Simulation summary

According to DFT (r2SCAN), SrCuS2O6 [P21] has a ρ of 3.79 g/cm³, an energy above the lowest-energy combination of other phases of 55 meV/atom, an atomization energy per atom of 4.66 eV per atom and a density of states at the Fermi level of 0.08 per eV per atom. At the r2SCAN+U level, monoclinic CoCrO5Zr [P2_1/c] (remark: the magnetic order is undecided) shows a magnetic moment of 0.4 μB per atom. According to DFT (r2SCAN), monoclinic AlGaNi3 [C2/m] has a rigidity modulus of 66 GPa and a modulus of elasticity of 177 GPa. According to hybrid DFT (HSE06), Li3CaV3O3H9F23 [P3] has a calculated Eg of 5.8 eV. At the DFT (r2SCAN) level, monoclinic CoCr2Ga [P2/m] shows a ΔHf of -0.1 eV per atom. According to DFT (r2SCAN), tetragonal CrMo2V [P4/nmm] (nonmagnetic calculation) has a ΔHf of 0.0 eV per atom. At the r2SCAN+rVV10 level, monoclinic Gd2O5Sn [C2/m] shows a magnetic moment of 0.0 μB per atom. At the DFT (r2SCAN) level, rhombohedral B3N4Si [R-3m] shows a rigidity modulus of 79 GPa and a modulus of elasticity of 193 GPa. At the DFT (r2SCAN) level, orthorhombic FeSn4Y2 [Amm2] shows a bulk modulus B0 of 67 GPa. According to DFT (r2SCAN), monoclinic Ga2NbO5 [Cc] has a ΔHf of -2.3 eV per atom. According to r2SCAN+rVV10, monoclinic AuNiTe [Cc] has a ρ of 11.43 g/cm³, an energy above the lowest-energy combination of other phases of 43 meV/atom, an atomization energy per atom of 3.84 eV per atom and a density of states at the Fermi level of 0.44 per eV per atom. According to DFT (r2SCAN), Zr3TiN5 [P63/mmc] has a calculated Eg of 0.0 eV. At the DFT (r2SCAN) level, monoclinic Al2BN3 [P2_1] shows a ρ of 3.00 g/cm³, an energy above the lowest-energy combination of other phases of 203 meV/atom and an atomization energy per atom of 5.97 eV per atom. At the r2SCAN+U level, hexagonal Cu3La4MoO12 [P6_3/mmc] shows a bulk modulus B0 of 117 GPa. According to r2SCAN+rVV10, tetragonal InTe (100) has a surface energy γ of 0.3 J/m². At the hybrid DFT (HSE06) level, cubic CaO4Se [P-43m] shows a calculated Eg of 5.8 eV. At the DFT (r2SCAN) level, orthorhombic CoCrSi [Pnma] shows a magnetic moment of 0.0 μB per atom. According to DFT-PBEsol, hexagonal CuFe2Hf3Sn3 [P-62m] has a bulk modulus B0 of 139 GPa. At the DFT (r2SCAN) level, Zr2TiVMo4N3 [P4/mmm] shows a rigidity modulus of 129 GPa and a modulus of elasticity of 331 GPa. At the DFT (r2SCAN) level, hexagonal C3Hf4N2ReTa2 (0001) [P6_3/mmc] shows a surface energy γ of 2.8 J/m². According to r2SCAN+U, monoclinic Al2O5Ti3 [C2/m] has a magnetic moment of 0.0 μB per atom. According to r2SCAN+rVV10, 3R-AgGaO2 has a rigidity modulus of 48 GPa and a modulus of elasticity of 132 GPa. According to DFT (r2SCAN), orthorhombic Bi3Cs4F15O2 [Pmm2] has a ΔHf of -2.3 eV per atom. According to DFT (r2SCAN), orthorhombic NNbZn [Pmm2] has a ρ of 7.70 g/cm³, an energy above the lowest-energy combination of other phases of 119 meV/atom, an atomization energy per atom of 5.00 eV per atom and a density of states at the Fermi level of 0.15 per eV per atom. According to DFT (r2SCAN), monoclinic BiGaO3 [P2_1/m] has a volume of 13 Å³/atom. At the hybrid DFT (HSE06) level, monoclinic As2Rb6S4Se3Te [P2_1/m] shows a calculated direct band gap of 2.65 eV, a ρ of 3.28 g/cm³ and an energy above the lowest-energy combination of other phases of 23 meV/atom. According to r2SCAN+rVV10, triclinic MgNa4O6W (10-1) [P-1] has a surface energy γ of 1.0 J/m². According to DFT (r2SCAN), BaSiO3 [P212121] has a calculated Eg of 5.4 eV. According to r2SCAN+rVV10, YbCd7Al4As4S8 [R3m] has a ΔHf of -0.8 eV per atom. According to DFT (r2SCAN), orthorhombic B2MnV (013) [Amm2] has a surface energy γ of 3.1 J/m². According to r2SCAN+U, Ga2CrO5 [C2/m] has a ΔHf of -2.1 eV per atom. At the DFT (r2SCAN) level, fct CoPt shows a ΔHf of -0.1 eV per atom.